Calculated properties

Within DFT (LDA), TiSiO4 (titanium orthosilicate) [P-42_1m, tetragonal] is found to have a theoretical band gap of 1.51 eV.

Within DFT (r2SCAN), SbGaO3 [Cm] is found to have a theoretical band gap of 3.08 eV.

A (10-10) film of In2MgSc3 (~9 Å thick ({211} of the parent cubic lattice), outermost In replaced by Pb) was studied in HSEsol, where its theoretical band gap equals 0.00 eV.

Within hybrid DFT (HSE06), the (010) facet of SZr3 [Cmcm, orthorhombic] (5.0 Å thick layer) is found to have a theoretical band gap of 0.00 eV.